First-principles data

| Compound | Case | Functional | Remark | Result |
|---|---|---|---|---|
| the reaction Mo(CH2CCH2)* → Mo* + CH2CCH2* on Mo(111) | - | harmonic transition-state theory on RPBE//rev-vdW-DF2 | the saddle has no imaginary mode on a rigid slab | base-10 logarithm of the forward reaction rate constant in s⁻¹ at 200 °C 5.1; base-10 logarithm of the forward reaction rate constant in s⁻¹ at 300 °C 6.6; base-10 logarithm of the forward reaction rate constant in s⁻¹ at 400 °C 7.6; log₁₀(k_−1/s⁻¹), reverse step, per site with θ = 1 for each reacting adsorbate, T = 300 °C 7.8 |
| step in which surface-bound Al(N(CH3)2)2 and TiBr4 react to leave Al(N(CH3)2)2Br and TiBr3 bound to the aluminum-terminated (110) face of gamma-TiAl | - | harmonic transition-state theory on rev-vdW-DF2 | this method missed its lab check on barriers; the program warned about an electronic state; close to its periodic image, so may depend on the cell's size; a lower minimum lies just before the saddle | log₁₀(k1/s⁻¹), forward step, per site with θ = 1 for each adsorbed reactant, T = 200 °C 9.8; log₁₀(k1/s⁻¹), forward step, per site with θ = 1 for each adsorbed reactant, T = 300 °C 10.3; log₁₀(k1/s⁻¹), forward step, per site with θ = 1 for each adsorbed reactant, T = 400 °C 10.6 |
| the reaction TiF2* + H* → TiF* + HF* on Si/Ti-terminated Ti5Si3(0001) | - | harmonic transition-state theory on r2SCAN+rVV10//rev-vdW-DF2 | the same calculation in rev-vdW-DF2 missed its lab check on barriers; run without spin, with rev-vdW-DF2's change with spin added; the program warned about an electronic state | log₁₀(k1/s⁻¹), forward step, per site with θ = 1 for each adsorbed reactant, T = 200 °C -21.8; log₁₀(k1/s⁻¹), forward step, per site with θ = 1 for each adsorbed reactant, T = 300 °C -15.5; log₁₀(k1/s⁻¹), forward step, per site with θ = 1 for each adsorbed reactant, T = 400 °C -11.1; log₁₀(k_−1/s⁻¹), reverse step, per site with θ = 1 for each reacting adsorbate, T = 300 °C 12.7 |
| reaction RuCl* → Ru* + Cl* on Al-terminated RuAl(100) precovered with 5.6 CH3 per nm² | periodic surface cell of 1.07 square nanometres | harmonic transition-state theory on rev-vdW-DF2 | this method missed its lab check on clean surfaces' barriers | base-10 logarithm of the forward reaction rate constant in s⁻¹ at 200 °C 11.9; base-10 logarithm of the forward reaction rate constant in s⁻¹ at 300 °C 12.0; base-10 logarithm of the forward reaction rate constant in s⁻¹ at 400 °C 12.1; log₁₀(k_−1/s⁻¹), reverse step, per site with θ = 1 for each reacting adsorbate, T = 300 °C 10.0 |
| bond scission in adsorbed CCHCHC to give 2 CHC* on the N/Ti-terminated surface of TiN(100) | - | harmonic transition-state theory on optB88-vdW//rev-vdW-DF2 | the same calculation in rev-vdW-DF2 missed its lab check on barriers; a much lower path may exist | base-10 logarithm of the forward reaction rate constant in s⁻¹ at 200 °C -1.9; base-10 logarithm of the forward reaction rate constant in s⁻¹ at 300 °C 1.3; base-10 logarithm of the forward reaction rate constant in s⁻¹ at 400 °C 3.5; log₁₀(k_−1/s⁻¹), reverse step, per site with θ = 1 for each reacting adsorbate, T = 300 °C 3.4 |
| reaction Ir(CH3CH(CH2)CH3)F5* → Ir(CH3C(CH2)CH3)F5* + H* on Al/Ir-terminated IrAl(110) | - | harmonic transition-state theory on RPBE//rev-vdW-DF2 | a bond is so stretched that an adsorbate may be little more than its pieces | base-10 logarithm of the forward reaction rate constant in s⁻¹ at 200 °C 6.7; base-10 logarithm of the forward reaction rate constant in s⁻¹ at 300 °C 7.9; base-10 logarithm of the forward reaction rate constant in s⁻¹ at 400 °C 8.7 |
| Mo(OH)Cl4(a) + H(a) → MoCl4(a) + H2O(a) on tetragonal MoSi2(112) (Si-terminated) | - | harmonic transition-state theory on RPBE//rev-vdW-DF2 | the surface itself rearranges; the saddle is only one stage's, and another may be higher; DFT didn't follow the whole path | log₁₀(k1/s⁻¹), forward step, per site with θ = 1 for each adsorbed reactant, T = 200 °C -3.6; log₁₀(k1/s⁻¹), forward step, per site with θ = 1 for each adsorbed reactant, T = 300 °C -0.7; log₁₀(k1/s⁻¹), forward step, per site with θ = 1 for each adsorbed reactant, T = 400 °C 1.4; log₁₀(k_−1/s⁻¹), reverse step, per site with θ = 1 for each reacting adsorbate, T = 300 °C 6.7 |
| CH3NCH* dissociation into CH3NC* and H* on the Si-terminated C49-TiSi2(021) surface (a < c < b) | - | harmonic transition-state theory on RPBE//rev-vdW-DF2 | - | base-10 logarithm of the forward reaction rate constant in s⁻¹ at 200 °C 3.8; base-10 logarithm of the forward reaction rate constant in s⁻¹ at 300 °C 5.3; base-10 logarithm of the forward reaction rate constant in s⁻¹ at 400 °C 6.4; log₁₀(k_−1/s⁻¹), reverse step, per site with θ = 1 for each reacting adsorbate, T = 300 °C 9.3 |
| reaction Ru(Me-amd)2(CO)2* → Ru(Me-amd)2(CO)* + CO* on Ru(0001) | Me-amd: N,N'-dimethylacetamidinate | harmonic transition-state theory on r2SCAN+rVV10//rev-vdW-DF2 | the same calculation in rev-vdW-DF2 missed its lab check on barriers | base-10 logarithm of the forward reaction rate constant in s⁻¹ at 200 °C 7.1; base-10 logarithm of the forward reaction rate constant in s⁻¹ at 300 °C 8.0; base-10 logarithm of the forward reaction rate constant in s⁻¹ at 400 °C 8.7; log₁₀(k_−1/s⁻¹), reverse step, per site with θ = 1 for each reacting adsorbate, T = 300 °C -3.7; log10 of the reaction probability per gas-surface collision at 300 °C 0.0 |
| cyclo[CH(SiI2)CHCHCHCH](a) → cyclo[CH(SiI)CHCHCHCH](a) + I(a) step on a TaSi2(10-12) slab with Si termination | - | harmonic transition-state theory on r2SCAN+rVV10//rev-vdW-DF2 | the same calculation in rev-vdW-DF2 missed its lab check on barriers; the surface itself rearranges | base-10 logarithm of the forward reaction rate constant in s⁻¹ at 200 °C 11.0; base-10 logarithm of the forward reaction rate constant in s⁻¹ at 300 °C 11.3; base-10 logarithm of the forward reaction rate constant in s⁻¹ at 400 °C 11.5; log₁₀(k_−1/s⁻¹), reverse step, per site with θ = 1 for each reacting adsorbate, T = 300 °C 6.9 |
| SiH2CH3(a) → CH3(a) + SiH2(a) at the Si-terminated WSi2(112) surface, tetragonal polymorph | - | harmonic transition-state theory on r2SCAN+rVV10//rev-vdW-DF2 | the same calculation in rev-vdW-DF2 missed its lab check on barriers | base-10 logarithm of the forward reaction rate constant in s⁻¹ at 200 °C 2.4; base-10 logarithm of the forward reaction rate constant in s⁻¹ at 300 °C 4.0; base-10 logarithm of the forward reaction rate constant in s⁻¹ at 400 °C 5.2; log₁₀(k_−1/s⁻¹), reverse step, per site with θ = 1 for each reacting adsorbate, T = 300 °C -0.5 |
| step H2O* + Cl* → HCl* + OH* on the Al-terminated (001) facet of the θ phase of CuAl2 | - | harmonic transition-state theory on RPBE//rev-vdW-DF2 | a lower minimum lies just before the saddle | log₁₀(k1/s⁻¹), forward step, per site with θ = 1 for each adsorbed reactant, T = 200 °C 4.9; log₁₀(k1/s⁻¹), forward step, per site with θ = 1 for each adsorbed reactant, T = 300 °C 6.1; log₁₀(k1/s⁻¹), forward step, per site with θ = 1 for each adsorbed reactant, T = 400 °C 6.9 |
| CCCCC* fragmentation step giving CCC* + C2* on a RhAl(110) slab with an Al/Rh mixed termination | - | harmonic transition-state theory on r2SCAN+rVV10//rev-vdW-DF2 | the same calculation in rev-vdW-DF2 missed its lab check on barriers | base-10 logarithm of the forward reaction rate constant in s⁻¹ at 200 °C -4.2; base-10 logarithm of the forward reaction rate constant in s⁻¹ at 300 °C -1.3; base-10 logarithm of the forward reaction rate constant in s⁻¹ at 400 °C 0.7; log₁₀(k_−1/s⁻¹), reverse step, per site with θ = 1 for each reacting adsorbate, T = 300 °C 1.5 |
| SiHCH2CHCH2* → SiCH2CHCH2* + H* on Co/Si-terminated CoSi2(110) | - | harmonic transition-state theory on RPBE//rev-vdW-DF2 | the surface itself rearranges; the saddle has no imaginary mode on a rigid slab | base-10 logarithm of the forward reaction rate constant in s⁻¹ at 200 °C 11.6; base-10 logarithm of the forward reaction rate constant in s⁻¹ at 300 °C 12.3; base-10 logarithm of the forward reaction rate constant in s⁻¹ at 400 °C 12.8 |
| reaction Cu(dmap)2* + H* → Cu(dmap)* + Hdmap* on Cu(111) | Hdmap: 1-dimethylamino-2-propanol, dmap: 1-dimethylamino-2-propoxide | harmonic transition-state theory on r2SCAN+rVV10//rev-vdW-DF2 | the same calculation in rev-vdW-DF2 missed its lab check on barriers; the saddle is only one stage's, and another may be higher; DFT didn't follow the whole path | log₁₀(k1/s⁻¹), forward step, per site with θ = 1 for each adsorbed reactant, T = 200 °C 4.3; log₁₀(k1/s⁻¹), forward step, per site with θ = 1 for each adsorbed reactant, T = 300 °C 5.9; log₁₀(k1/s⁻¹), forward step, per site with θ = 1 for each adsorbed reactant, T = 400 °C 7.1; log₁₀(k_−1/s⁻¹), reverse step, per site with θ = 1 for each reacting adsorbate, T = 300 °C 5.5 |
| SiH2F* → SiHF* + H* on Ir(211) | - | harmonic transition-state theory on optB88-vdW//rev-vdW-DF2 | the same calculation in rev-vdW-DF2 missed its lab check on barriers; a pose with a barely broken bond is lower; the saddle is mainly another motion than the bond's breaking | base-10 logarithm of the forward reaction rate constant in s⁻¹ at 200 °C 11.7; base-10 logarithm of the forward reaction rate constant in s⁻¹ at 300 °C 11.9; base-10 logarithm of the forward reaction rate constant in s⁻¹ at 400 °C 12.1 |
| AlH(N(CH3)2)* → AlH* + N(CH3)2* on Al/Sc-terminated Al3Sc(111) | - | harmonic transition-state theory on r2SCAN+rVV10//rev-vdW-DF2 | the same calculation in rev-vdW-DF2 missed its lab check on barriers | base-10 logarithm of the forward reaction rate constant in s⁻¹ at 200 °C -2.1; base-10 logarithm of the forward reaction rate constant in s⁻¹ at 300 °C 0.5; base-10 logarithm of the forward reaction rate constant in s⁻¹ at 400 °C 2.3; log₁₀(k_−1/s⁻¹), reverse step, per site with θ = 1 for each reacting adsorbate, T = 300 °C 2.8 |
| formation of Hhfac* and HCOO* from hfac* and HCOOH* on Rh(111) | Hhfac: hexafluoroacetylacetone (enol), hfac: hexafluoroacetylacetonate | harmonic transition-state theory on RPBE//rev-vdW-DF2 | a lower minimum lies just before the saddle | log₁₀(k1/s⁻¹), forward step, per site with θ = 1 for each adsorbed reactant, T = 200 °C 11.2; log₁₀(k1/s⁻¹), forward step, per site with θ = 1 for each adsorbed reactant, T = 300 °C 11.3; log₁₀(k1/s⁻¹), forward step, per site with θ = 1 for each adsorbed reactant, T = 400 °C 11.4 |
| HCO(ads) → CO(ads) + H(ads) on Si-terminated IrSi(011) (axes b < a < c) | - | harmonic transition-state theory on RPBE//rev-vdW-DF2 | - | base-10 logarithm of the forward reaction rate constant in s⁻¹ at 200 °C 5.3; base-10 logarithm of the forward reaction rate constant in s⁻¹ at 300 °C 6.8; base-10 logarithm of the forward reaction rate constant in s⁻¹ at 400 °C 7.9; log₁₀(k_−1/s⁻¹), reverse step, per site with θ = 1 for each reacting adsorbate, T = 300 °C 3.6 |
| SiH2F2* → SiH2F* + F* step on ruthenium/silicon-terminated CsCl-type RuSi(110) | - | harmonic transition-state theory on r2SCAN+rVV10//rev-vdW-DF2 | the same calculation in rev-vdW-DF2 missed its lab check on barriers; it probably has a faster way to split | base-10 logarithm of the forward reaction rate constant in s⁻¹ at 200 °C -0.8; base-10 logarithm of the forward reaction rate constant in s⁻¹ at 300 °C 1.6; base-10 logarithm of the forward reaction rate constant in s⁻¹ at 400 °C 3.3; log₁₀(k_−1/s⁻¹), reverse step, per site with θ = 1 for each reacting adsorbate, T = 300 °C 9.5; log10 of the reaction probability per gas-surface collision at 300 °C 0.0 |
| SiCl2CH3* → SiClCH3* + Cl* on Co(0001) | - | harmonic transition-state theory on r2SCAN+rVV10//rev-vdW-DF2 | the same calculation in rev-vdW-DF2 missed its lab check on barriers | base-10 logarithm of the forward reaction rate constant in s⁻¹ at 200 °C 12.4; base-10 logarithm of the forward reaction rate constant in s⁻¹ at 300 °C 12.4; base-10 logarithm of the forward reaction rate constant in s⁻¹ at 400 °C 12.4; log₁₀(k_−1/s⁻¹), reverse step, per site with θ = 1 for each reacting adsorbate, T = 300 °C 7.3 |
| elementary step COOH* + * → CO2* + H* on Mo5Si3(110) with Si termination | - | harmonic transition-state theory on optB88-vdW//rev-vdW-DF2 | the same calculation in rev-vdW-DF2 missed its lab check on barriers | base-10 logarithm of the forward reaction rate constant in s⁻¹ at 200 °C 5.1; base-10 logarithm of the forward reaction rate constant in s⁻¹ at 300 °C 6.4; base-10 logarithm of the forward reaction rate constant in s⁻¹ at 400 °C 7.4; log₁₀(k_−1/s⁻¹), reverse step, per site with θ = 1 for each reacting adsorbate, T = 300 °C 2.7 |
| Al–acac bond scission (Al(acac)(CH3)* → Al(CH3)* + acac*) over Al/Ni-terminated NiAl(110) | acac: acetylacetonate | harmonic transition-state theory on RPBE//rev-vdW-DF2 | DFT didn't follow the whole path | base-10 logarithm of the forward reaction rate constant in s⁻¹ at 200 °C 1.0; base-10 logarithm of the forward reaction rate constant in s⁻¹ at 300 °C 3.0; base-10 logarithm of the forward reaction rate constant in s⁻¹ at 400 °C 4.4; log₁₀(k_−1/s⁻¹), reverse step, per site with θ = 1 for each reacting adsorbate, T = 300 °C 8.3 |
| reaction Ta((CH3)3CN)(N(CH3)2)3(NH3)* → Ta((CH3)3CN)(N(CH3)2)3* + NH3* on N-terminated ε-TaN(10-11) | - | harmonic transition-state theory on optB88-vdW//rev-vdW-DF2 | the same calculation in rev-vdW-DF2 missed its lab check on barriers | base-10 logarithm of the forward reaction rate constant in s⁻¹ at 200 °C 10.5; base-10 logarithm of the forward reaction rate constant in s⁻¹ at 300 °C 11.0; base-10 logarithm of the forward reaction rate constant in s⁻¹ at 400 °C 11.4; log₁₀(k_−1/s⁻¹), reverse step, per site with θ = 1 for each reacting adsorbate, T = 300 °C -3.7 |
| elementary step SiClF3* + * → SiClF2* + F* on Mo3Si(110) with Si termination | - | harmonic transition-state theory on r2SCAN+rVV10//rev-vdW-DF2 | the same calculation in rev-vdW-DF2 missed its lab check on barriers | base-10 logarithm of the forward reaction rate constant in s⁻¹ at 200 °C 3.8; base-10 logarithm of the forward reaction rate constant in s⁻¹ at 300 °C 5.2; base-10 logarithm of the forward reaction rate constant in s⁻¹ at 400 °C 6.1; log₁₀(k_−1/s⁻¹), reverse step, per site with θ = 1 for each reacting adsorbate, T = 300 °C 0.7; log10 of the reaction probability per gas-surface collision at 300 °C -7.9 |
| CHCHO* → C2H2* + O* on Pt(111) | - | harmonic transition-state theory on optB88-vdW//rev-vdW-DF2 | the same calculation in rev-vdW-DF2 missed its lab check on barriers | base-10 logarithm of the forward reaction rate constant in s⁻¹ at 200 °C -5.4; base-10 logarithm of the forward reaction rate constant in s⁻¹ at 300 °C -2.3; base-10 logarithm of the forward reaction rate constant in s⁻¹ at 400 °C 0.0; log₁₀(k_−1/s⁻¹), reverse step, per site with θ = 1 for each reacting adsorbate, T = 300 °C 1.9 |
| surface reaction CCHCHCHCC(ads) → CHCHCHCC(ads) + C(ads) on Mo/N-terminated β-Mo2N(001) | - | harmonic transition-state theory on r2SCAN+rVV10//rev-vdW-DF2 | the same calculation in rev-vdW-DF2 missed its lab check on barriers | base-10 logarithm of the forward reaction rate constant in s⁻¹ at 200 °C 4.4; base-10 logarithm of the forward reaction rate constant in s⁻¹ at 300 °C 5.8; base-10 logarithm of the forward reaction rate constant in s⁻¹ at 400 °C 6.8; log₁₀(k_−1/s⁻¹), reverse step, per site with θ = 1 for each reacting adsorbate, T = 300 °C -1.0 |
| SiCl2I2* → SiCl2I* + I* step on the Ni-terminated δ-Ni2Si(100) slab (axes b < a < c) | - | harmonic transition-state theory on rev-vdW-DF2 | this method missed its lab check on barriers; the barrier may be too low, as DFT didn't follow the whole path | base-10 logarithm of the forward reaction rate constant in s⁻¹ at 200 °C 10.4; base-10 logarithm of the forward reaction rate constant in s⁻¹ at 300 °C 10.9; base-10 logarithm of the forward reaction rate constant in s⁻¹ at 400 °C 11.2; log10 of the reaction probability per gas-surface collision at 300 °C 0.0 |
| conversion of an adsorbed C6 ring into an adsorbed C6 chain on the Al termination of Al3Ta(110) | chain-C6: a chain of bare carbon atoms, ring-C6: a ring of bare carbon atoms | harmonic transition-state theory on optB88-vdW//rev-vdW-DF2 | the same calculation in rev-vdW-DF2 missed its lab check on barriers; the surface itself rearranges | base-10 logarithm of the forward reaction rate constant in s⁻¹ at 200 °C 4.7; base-10 logarithm of the forward reaction rate constant in s⁻¹ at 300 °C 6.3; base-10 logarithm of the forward reaction rate constant in s⁻¹ at 400 °C 7.5; log10 of the reverse rate constant in s⁻¹ at 300 °C -1.6 |
| *CH3CH → *CH3 + *CH on the Si-terminated (111) facet of NiSi2 | - | harmonic transition-state theory on RPBE//rev-vdW-DF2 | - | base-10 logarithm of the forward reaction rate constant in s⁻¹ at 200 °C -7.7; base-10 logarithm of the forward reaction rate constant in s⁻¹ at 300 °C -4.0; base-10 logarithm of the forward reaction rate constant in s⁻¹ at 400 °C -1.4; log₁₀(k_−1/s⁻¹), reverse step, per site with θ = 1 for each reacting adsorbate, T = 300 °C -5.9 |
| reaction Si3H8* + Cl* → SiH3SiH2SiH2* + HCl* on Si-terminated ZrSi2(021) (axes c < a < b) | - | harmonic transition-state theory on rev-vdW-DF2 | this method missed its lab check on barriers; a pose with a barely broken bond is lower; a lower minimum lies just before the saddle; probably too high; only an estimate, as no saddle converged; further bonds break past the saddle | log₁₀(k1/s⁻¹), forward step, per site with θ = 1 for each adsorbed reactant, T = 200 °C 5.8; log₁₀(k1/s⁻¹), forward step, per site with θ = 1 for each adsorbed reactant, T = 300 °C 7.3; log₁₀(k1/s⁻¹), forward step, per site with θ = 1 for each adsorbed reactant, T = 400 °C 8.3 |